formula & symmetry & case & method & remark & result \\
\hline
Rh & Fm-3m & jump of one solute Nb atom into a neighboring Rh vacancy, 2.69 Å jump with fractional vector 0, 0.5, 0.5 & LAK + a wind-force scattering model & the same calculation in r2SCAN missed its lab check; its sign is often wrong in transition metals & electron-wind coefficient K, the wind's effective charge times the resistivity (negative if pushed along the electron flow) (current along the jump) 93 μΩ cm \\
amorphous InGaZnO4 (cooled at 3 K/ps) & - & Ga atom (bonded to 4 O; 3.78 Å from the defect) at an O vacancy holding two H (charge 0; as two H on metals; the missing O was bonded to 2 In and 1 Ga; nearest metals Ga at 1.9 Å, In at 2.0 Å, In at 2.5 Å, Zn at 3.1 Å and Ga at 3.4 Å) & LAK on r²SCAN geometries & such values missed their lab check; a learned potential made the glass & quadrupole coupling C_Q of ⁷¹Ga -12.6 MHz \\
β-Ga2O3 & C2/m & C on O's site, on the O site with 3 Ga neighbours at a mean 1.87 Å, net spin 0 μB at charge 0 and 1 μB at charge -1 & HISS & such values missed their lab check & relaxation energy (charge 0, from the geometry of charge -1) 1.73 eV \\
Si(100)-(2×1), with one H on each dimer atom & - & C atom (in C10H14IrO4; bonded to O and 2 C; one of 4 alike) of the adsorbed product of the step Si-H* + Ir(acac)3 → Si-Ir(acac)2* + Hacac, coverage 0.85 per nm² & r²SCAN on r²SCAN+rVV10 geometries & the product may have lower forms; less sure, as electrons probably drifted into a level that the hole pulls down & Bader charge of C (with the core hole, counting its charge) -0.41 e; adsorbate's gain of Bader electrons with the core hole (which overstates the charge transfer) 0.30 \\
clean (001) surface of C54-TiSi2 & - & reaction aniline → NHPh* + H* (by N-H scission, with further changes of bonds), 1.57 nm² supercell & r²SCAN+rVV10 & this method missed its lab check on barriers; other bonds change too; the slab has a lower form & transition-state energy (relative to the separated reactants) -0.71 eV \\
gaseous SiMe & - & - & PBE0-D3(BJ) & - & Si-C distance (centre to ligand) 1.888 Å; intrinsic atomic orbital charge on the central Si 0.27 e; Bader charge on the central Si 0.73 e \\
amorphous In-Zn-O with In:Zn = 1:1 & - & Zn atom (neighbours O at 1.98, 1.98, 2.00 and 2.04 Å; nearest metal Zn at 2.85 Å), melt-quench model no. 3, without defects & HSE06 ΔSCF on r²SCAN geometries & not checked against measurements; a learned potential made the glass & core-level Zn 2p binding-energy shift (relative to its element's mean in the defect-free film) -0.03 eV \\
polar orthorhombic (Pca21) ZrO2 with In on 6.25% of the cation sites and Nb on 6.25% of the cation sites & - & stress-free, one quasi-random Zr28In2Nb2O64 cell, lowest unconstrained path found for polarization reversal in 32 formula units & LDA & not checked against measurements; its saddle is one of uniform reversal & switching barrier 34.4 meV per formula unit \\
isolated neutral Li–Sc diatomic system & - & lowest-lying state found, central collision (b = 0), energy in the centre-of-mass frame & scalar-relativistic r²SCAN & not checked against measurements & distance of closest approach (at 1000 eV) 0.2512 Å; distance of closest approach (at 3000 eV) 0.1353 Å \\
La–Ga co-doped polar o-phase ZrO2 (Pca2_1) with La on 6.25% and Ga on 6.25% of cation sites, compensated by vacancies on 3.12% of O sites & - & σ = 0, single SQS configuration, Zr28La2Ga2O62 & r2SCAN & the polar phase is strongly distorted; linear only in small fields & mean static permittivity (at fixed strain) 34.8; static permittivity along the long axis a (at fixed strain) 21.7; static permittivity along b (at fixed strain) 30.8; static permittivity along the polar axis c (at fixed strain) 51.8 \\
β-silicon nitride & - & yttrium at the silicon position, charge 0, spin 1/2, about Cs symmetry, nucleus: Si with 4 N at 1.70 to 1.73 Å, 1.73 Å from the atom with the most spin & HSE06 & the isotropic part lacks core polarization & principal ²⁹Si hyperfine value (smallest in size) 23.4 MHz; principal ²⁹Si hyperfine value (middle in size) 23.7 MHz; principal ²⁹Si hyperfine value (largest in size) 24.7 MHz \\
the gas-phase reaction Zn(C2H5)(acac) → Zn(C2H5)(CH3) + CH3C(O)CHCO & - & acac: acetylacetonate & PBE0-D3(BJ) & a bond opens before this saddle, over an unknown barrier & magnitude of the transition state's imaginary frequency 216 cm-1; C-C distance in the transition state (breaking bond) 2.338 Å; Zn-O distance in the transition state (breaking bond) 2.102 Å; Zn-C distance in the transition state (forming bond) 2.019 Å \\
antiparallel PtS2 homobilayer with the stacking sequence AbC AcB & - & 4 GPa out-of-plane compression, bottom-to-top site notation, anions capitalized & r²SCAN+rVV10 & not checked against measurements & interlayer spacing between the facing atomic planes 2.546 Å; electrostatic potential step (vacuum above minus below) 160.2 mV; interlayer shear mode of rigid layers 28.8 cm-1; interlayer breathing mode of rigid layers 48.4 cm-1; mean electrostatic potential at the upper layer's atoms minus the lower's 148.3 mV; electron transfer from the lower layer to the upper -6.76 ×10¹² cm⁻² \\
amorphous In3GaZn2O8 with an amorphous Al2O3 overlayer & - & O atom (bonded to 1 H at 1.01 Å, 1 Zn at 2.05 Å and 2 In at 2.19 to 2.34 Å; bonded to the added H; 4.0 Å into the amorphous In3GaZn2O8 from the interface) at an O vacancy with added 2 H (charge +4; 5.7 Å into the amorphous In3GaZn2O8 from the interface) in a stack & HSE06 ΔSCF & atoms' shifts narrowly missed their lab check; one small model of the interface; includes a wider rearrangement of the stack; the passivant doesn't stay bonded at the defect; the defect has rebonded away from its first site & core-level O 1s binding-energy shift (relative to the same atom without the defect) 2.82 eV \\
tetragonal (P42/nmc) HfO2 with Y on 12.5% of the cation sites, Si on 6.25% of the cation sites and compensating vacancies on 3.12% of the O sites & - & stress-free, one quasi-random Hf26Y4Si2O62 cell & r2SCAN & the same calculation in r2SCAN+rVV10 missed its lab check; the tetragonal cell is distorted, and is tetragonal only on average; the cell is held, and may deform if free & mean static permittivity (at fixed strain) 31.9; lowest principal static permittivity (at fixed strain) 22.9; middle principal static permittivity (at fixed strain) 30.9; highest principal static permittivity (at fixed strain) 41.9 \\
V_O with 2 added H near the a-HfO2/a-InGaZnO4 interface & - & 2.4 Å deep in a-InGaZnO4, measured from interface 1 & TASK & one site in one model; the glass itself may hold the carrier; includes a wider rearrangement of the stack; the same calculation in HSE06 missed its lab check & transition level above valence band of amorphous InGaZnO4 (+2/0) 2.44 eV \\
plasma-free ALD of Mo metal on Mo(110) by successive pulses of MoOCl4, NH3 and H2 & - & doses: 10 Pa for 2 s then 100 Pa for 10 s then 100 Pa for 10 s, with 5 s purges & a mean-field microkinetic model on optB88-vdW//rev-vdW-DF2 (worse than guessing on published processes) & this model missed its lab check; saturation is unsure, as dense layers rebuild the surface; no growth of Mo, with solid MoO2 favoured; that may be false, as this functional puts deposition too far uphill & net Mo growth per cycle (200 °C) 0.00 atoms/nm²; net Mo growth per cycle (300 °C) 0.00 atoms/nm²; net Mo growth per cycle (400 °C) 0.00 atoms/nm² \\
SiCl2 adsorbed on Ni-terminated δ-Ni2Si(100) (axes b < a < c) & - & - & rev-vdW-DF2 & this method missed its lab check & adsorption energy (negative if bound) -2.70 eV; formation energy (against HCl(g), SiH4(g) and H2(g)) -2.90 eV \\
isolated neutral Na–Rh diatomic system & - & lowest-lying state found, measured from the free-atom dissociation limit & scalar-relativistic ωB97M-V & not checked against measurements & interaction energy (0.5 Å apart) 968.4 eV; interaction energy (0.6 Å apart) 538.5 eV; interaction energy (0.7 Å apart) 320.1 eV; interaction energy (0.8 Å apart) 199.7 eV; interaction energy (0.9 Å apart) 127.3 eV; interaction energy (1 Å apart) 81.11 eV \\
isolated neutral Ca–Ir diatomic system & - & lowest-energy state found, μ > 0 for Ir(δ+) polarity & scalar-relativistic r²SCAN & - & dipole moment (0.3 Å apart) 3.18 D; dipole moment (0.35 Å apart) 3.14 D; dipole moment (0.4 Å apart) 2.40 D; dipole moment (0.45 Å apart) 0.46 D; dipole moment (0.5 Å apart) -0.69 D; dipole moment (0.6 Å apart) -1.16 D \\
SiF2 adsorbed on bare NiAl(110) & - & coverage 1.08 per nm², intact & vdW-DF2 & - & shortest bond from adsorbate Si to surface Ni 2.29 Å \\
near-interface Ge dangling bond with three Ge back-bonds at GeO2/Ge(001) & - & distance from interface 2 into the Ge: 1.5 Å & HSE06 & one site in one model; this method missed its lab check & isotropic Ge-73 hyperfine coupling of the atom with the most spin (charge state 0) -154.5 MHz \\
polar orthorhombic (Pca21) ZrO2 with Mg on 6.25% of the cation sites and compensating vacancies on 3.12% of the O sites & - & (001) film at +2% biaxial strain, one quasi-random Zr30Mg2O62 cell & r²SCAN+rVV10 & - & density 5.633 g/cm³; effective polar phonon frequency 261 cm-1 \\
a-In–Ga–Zn–O with cation ratio In:Ga:Zn = 3:2:1 & - & In atom (bonded to 6 O and 1 H; to 6 O without the defect; 2.27 Å from the defect) at an O vacancy holding one H (charge +1; as H on metal; the missing O was bonded to 2 In and 2 Ga; nearest metals In at 2.0 Å, Ga at 2.3 Å, In at 2.3 Å, Ga at 2.4 Å and In at 2.9 Å) & LAK on r²SCAN geometries & such values missed their lab check, which had only other elements; a learned potential made the glass & quadrupole coupling C_Q of ¹¹⁵In 162 MHz \\
a-In–Ga–Zn–O with cation ratio In:Ga:Zn = 4:1:1 & - & O atom (neighbours In at 2.10 Å (which has 5 O), In at 2.12 Å (6 O), In at 2.26 Å (6 O), In at 2.28 Å (5 O); 3.62 Å from the defect) at interstitial H (charge -1; as H on metal; nearest metals Zn at 1.7 Å, In at 2.1 Å, Ga at 2.2 Å, In at 3.2 Å and In at 3.7 Å) & r²SCAN ΔSCF & not checked against measurements; a learned potential made the glass; usually not the lowest form at this charge; includes a lasting rearrangement of the glass; without the cell's charged background, about 0.2 eV higher per unit of positive charge & core-level O 1s binding-energy shift (relative to its element's mean in the defect-free film) 0.06 eV \\
ZrO2 in the antipolar Pbca structure with a cation-site Te doping level of 6.25% & - & σ = 0, single SQS configuration, Zr30Te2O64 & LDA & not checked against measurements & shortest edge of the pseudocubic cell 5.004 Å; middle edge of the pseudocubic cell 5.051 Å; longest edge of the pseudocubic cell 5.224 Å \\
amorphous Al2O3 surface with 7.2 fluorine atoms per square nanometer & - & etch step *AlF2 + *O + HF(g) + H2O(g) → *AlF2-F + *O-H + H2O(g) (HF splitting its H-F bond over AlF2 and O, with H2O as the proton's relay), initial coordination shell of the Al atom at the site: 2 F at 1.65 and 1.72 Å, 2 O at 1.79 and 1.82 Å, supercell area 1.11 nm² & r²SCAN+rVV10 & not checked against measurements; a higher saddle may lie on the way; one patch of a glass that a learned potential made; one site of one small amorphous model; other bonds change too; the barrier may be largely the molecule's release from another site; the saddle covers only a later part of the step; the saddle covers only part of the step; the surface is metastable, as it has a lower form & reverse barrier (from an intermediate) 0.51 eV \\
the reaction Al(CH3)3* → Al(CH3)2* + CH3* on Ru(0001) precovered with 13.8 Al per nm² & - & 1.02 nm² cell & harmonic transition-state theory on rev-vdW-DF2 & this method missed its lab check on clean surfaces' barriers; an adsorbed state may be short-lived; the surface itself rearranges; may be too fast, as any rise to the separated fragments isn't counted & log10 of the forward rate constant in s⁻¹ (200 °C) 11.8; log10 of the forward rate constant in s⁻¹ (300 °C) 12.1; log10 of the forward rate constant in s⁻¹ (400 °C) 12.2 \\
w-AlN:Sc with Sc at 25% of cation sites & - & 0 GPa, one Al36Sc12N48 quasirandom supercell, spatially uniform +P to −P switching through P6_3/mmc & LDA & - & spontaneous polarization (half the charge switched along c) 116.6 μC/cm² \\
ZnO (P63mc) with H on 2.78% of the O sites (1.2×10²¹ cm⁻³) & - & periodic array of neutral dopants, at the undoped r2SCAN lattice, site symmetry 3m, no spin-orbit coupling & LAK on r²SCAN geometries & not checked against measurements; another form is close in energy, and other methods may prefer it & Fermi level above the conduction band edge 0.957 eV \\
the gas-phase reaction NHNH → NHN + H & - & - & a collision-limit estimate on ωB97M(2)//PBE0-D3(BJ) with Lindemann falloff & not checked against measurements & log10 of an upper bound on the rate constant in s⁻¹ (300 °C, in 100 Pa of N2) -13.4 \\
W(110) (clean surface) & - & ordered monolayer of the alkyne C8H6 (R-C≡CH → RCC* + ½ H2, R = phenyl), molecular coverage 3.54 nm⁻², 1 per periodic cell & rev-vdW-DF2 & not checked against measurements & reaction energy per molecule (from the uncoated surface and the gas, negative if favourable) -4.10 eV; reaction energy per area (from the uncoated surface and the gas, negative if favourable) -14.5 eV/nm²; work function of the uncoated surface 5.06 eV \\